Calculated properties

At the r2SCAN level, triclinic AgS₂O₇ (space group P-1) shows an occupation n_4d per Ag atom of 9.4, a centroid of the occupied Ag 4d PDOS (E_VBM = 0) of -2.42 eV, an occupation n_3p per S atom of 1.3, a centroid of the occupied S 3p PDOS (E_VBM = 0) of -6.85 eV, an occupation n_2p per O atom of 4.8 and a centroid of the occupied O 2p PDOS (E_VBM = 0) of -3.53 eV.
At the r2SCAN level, orthorhombic HfNbMo₁₄ (space group Cmmm) shows an occupation n_5d per Hf atom of 3.1, a centroid of the occupied Hf 5d PDOS (E_F = 0) of -2.29 eV, an occupation n_4d per Nb atom of 4.1, a centroid of the occupied Nb 4d PDOS (E_F = 0) of -2.45 eV, an occupation n_4d per Mo atom of 5.2 and a centroid of the occupied Mo 4d PDOS (E_F = 0) of -2.71 eV.